Simulation summary

Q: What does r²SCAN+rVV10 give for the orthorhombic CuPSe2(100) surface in No. 60?
A: The ionization potential is 5.16 eV.